r²SCAN predicts that Hg2Cd3S4Te in R3m (+2.25% biaxial strain in the (10-10) plane) has a strain normal to the (10-10) plane of -2.543 %.

r²SCAN gives Sn5STe4 in R-3m ((10-10) biaxial strain, ε = +1%) a strain normal to the (10-10) plane of -0.822 %.

r²SCAN predicts that Zr2Al4C5 in R-3m ((10-10) biaxial strain, ε = -0.75%) has a strain normal to the (10-10) plane of 0.391 %.

GGA-PBEsol predicts that Li4NCl in R-3m ((10-10) biaxial strain, ε = +1.5%) has a strain normal to the (10-10) plane of -0.595 %.

r²SCAN gives Hf2Cr2C3 in R3m ((10-10) biaxial strain, ε = +2%) a strain normal to the (10-10) plane of -1.609 %.

r²SCAN predicts that Ag3KRb2Sb2 in R-3m ((10-10) biaxial strain, ε = -1%) has a strain normal to the (10-10) plane of 1.190 %.

r²SCAN predicts that CrB2 in R-3m ((10-10) biaxial strain, ε = -1.2%) has a strain normal to the (10-10) plane of 0.498 %.